Calculated properties

Compound, Symmetry, Case, Functional, Remark, Result
wurtzite zinc(II) oxide, -, "interstitial palladium, optimal growth conditions for doping, Pd at 0 eV on a chemical-potential scale where the pure element is 0", r²SCAN with HSE06 band edges, a lower state may be missing; not checked against measurements, formation energy with Fermi level at valence band top (charge +2) 1.35 eV; formation energy with Fermi level at valence band top (charge +1) 2.29 eV; formation energy with Fermi level at valence band top (charge 0) 3.93 eV; formation energy with Fermi level in mid gap 3.57 eV
"loss of one Cl atom from adsorbed Si2Cl6 to the surface, forming SiCl2SiCl3* and Cl*, on Si-terminated CoSi2(111)", -, -, harmonic transition-state theory on rev-vdW-DF2, this method missed its lab check on barriers, "log10 of the forward rate constant in s⁻¹ (200 °C) 3.6; log10 of the forward rate constant in s⁻¹ (300 °C) 5.2; log10 of the forward rate constant in s⁻¹ (400 °C) 6.2; log10 of the backward rate constant in s⁻¹ (300 °C, per site at unit coverages) -2.8; log10 of the reaction probability per collision from the gas (300 °C) -8.0"
amorphous SiO2 with 4.1 OH per nm², -, "etch step (*O)2SiF2 + HF(g) + HF(g) → (*O)SiF3 + *OH + HF(g) (HF breaking the Si-O back bond, with a second HF as the proton's relay), at a site where one Si atom starts bonded to F at 1.58, F at 1.58, O at 1.59, O at 1.61 Å, 1.45 nm² cell", RPBE//r²SCAN+rVV10, "r2SCAN+rVV10 missed its lab check on barriers; one patch of a glass that a learned potential made; one site of one small amorphous model; the reference surface relaxed to a lower form; the surface is metastable, as it has a lower form", activation barrier (from the adsorbed state) 1.22 eV; transition-state energy (relative to the separated reactants) 0.59 eV; reverse barrier (from the adsorbed products) 1.02 eV
gaseous Ga(NEt2)2, -, name: bis(diethylamido)gallium, binary-encounter-Bethe (BEB) theory on Hartree-Fock orbitals with an ωB97M-V threshold, not checked against measurements, total electron-impact ionization cross section at 50 eV 26.9 Å²; total electron-impact ionization cross section at 70 eV 28.6 Å²; total electron-impact ionization cross section at 100 eV 28.0 Å²; total electron-impact ionization cross section at 200 eV 22.5 Å²; total electron-impact ionization cross section at 500 eV 13.4 Å²; total electron-impact ionization cross section at 1000 eV 8.21 Å²
bixbyite In2O3, Ia-3, "Mo on In's site, in its lowest form at each charge", DD-r²SCAN, not checked against measurements, "relaxation volume (charge +2, Fermi level at the valence band top) -2.3 Å³; relaxation volume (charge +2, Fermi level at the conduction band bottom) 9.1 Å³"
gas-phase dissociation MoCl4(OMe) → MoCl3(OMe) + Cl, -, -, B2GP-PLYP-D3(BJ)//ωB97X-D3(BJ), not checked against measurements, bond dissociation energy at 0 K 2.53 eV
"chlorinated m-HfO2(-111), Cl areal density 9.2 × 10¹⁴ cm⁻²", -, "reaction HfI3* + Cl* + HI(g) → HfI4* + HCl(g) at a top Hf atom (originally bonded to 4 O and 3 Cl), surface area of 1.31 nm² per cell", RPBE//r²SCAN+rVV10, not checked against measurements; includes the strain of a crowded layer; may include a rearrangement of the surface, reaction energy of the ligand's uptake 0.19 eV
amorphous InGaZnO4, -, "O atom (bonded to 1 In, 1 Ga and 2 Zn; 3.90 Å from the defect) at an O vacancy (charge 0; the missing O was bonded to 2 In, 1 Ga and 1 Zn; nearest metals In at 2.0 Å, In at 2.1 Å, Ga at 2.4 Å, Zn at 2.4 Å and In at 3.2 Å)", HSE06 on r²SCAN geometries, such values missed their lab check; a learned potential made the glass, quadrupole coupling C_Q of ¹⁷O -1.46 MHz
isolated neutral Sr–Hf atom pair, -, "lowest electronic state found, head-on collision, vs. center-of-mass energy", scalar-relativistic PBE0, "not checked against measurements; lacks spin-orbit coupling, which matters here", distance of closest approach (at 1 eV) 2.398 Å; distance of closest approach (at 3 eV) 2.097 Å; distance of closest approach (at 10 eV) 1.777 Å; distance of closest approach (at 30 eV) 1.490 Å; distance of closest approach (at 100 eV) 1.189 Å
an α-In2Se3-type monolayer of In2S3, -, "at +4% biaxial strain, uniform polarization reversal at fixed lattice", HSE06 on r²SCAN+rVV10 geometries, not checked against measurements; not at this method's own saddle, switching barrier 145.78 meV per 5-atom cell
isolated neutral Pd–Ag atom pair, -, lowest of the calculated electronic states, scalar-relativistic r²SCAN, -, highest occupied orbital energy (2.4 Å apart) -4.94 eV
hydrogen-terminated silicon (111) surface (one H per topmost atom) after replacing 5.2 hydrogen atoms per square nanometer with bromine, -, "recoil ejection of SiBr from the surface, single trajectory, recoil energy 16.42 eV, whole SiBr group kicked along the outward surface normal, 3 Si–Si bonds to the surface, group's Si atom 2.23 Å below the topmost atom, 1.15 nm² cell, 0 K", r²SCAN molecular dynamics, -, rise of the SiBr (at 9.63 fs) 0.520 Å; rise of the SiBr (at 19.78 fs) 1.03 Å; rise of the SiBr (at 30.3 fs) 1.53 Å; rise of the SiBr (at 41.35 fs) 2 Å; rise of the SiBr (at 54.94 fs) 2.55 Å; rise of the SiBr (at 67.28 fs) 3.02 Å
"TiO2:Ge (rutile, 1 Ge_Ti in 8 f.u.)", -, "relaxed to zero stress, C2/m symmetry", DFT (PBEsol), not checked against measurements, "lowest zone-center optical phonon (24-atom cell, no LO-TO splitting) 55 cm-1; highest zone-center optical phonon (24-atom cell, no LO-TO splitting) 799 cm-1"
3C-silicon carbide, "F-43m, cubic", "carbon on the silicon site, 3C polytype, 0 charge state, T_d symmetry", PBEsol at r²SCAN's lattice, -, mean distance from C to 4 C neighbours (for the defect's C) 1.661 Å
gas-phase abstraction Rh(Me-amd)(CO)2 + OH → Rh(CH3NC(CH3)NCH2)(CO)2 + H2O, -, "Me-amd: N,N'-dimethylacetamidinate", PBE0-D3(BJ)//ωB97X-D3(BJ), the same calculation in ωB97M-V missed its lab check on transition metals' reaction enthalpies, reaction enthalpy at 298 K -134.5 kJ/mol
β-Ga2O3(010) slab with a fluorinated surface holding 11.6 F per nm², -, "reaction Ga* + 3 F* + 2 pyridine(g) → Ga vacancy + GaF3(py)2(g) (py = pyridine) at a top Ga atom (originally bonded to 3 F and 2 O), surface area of 1.37 nm² per cell", r²SCAN+rVV10, "not checked against measurements; the surface is metastable, as it has a lower form", overall reaction energy per atom removed 2.17 eV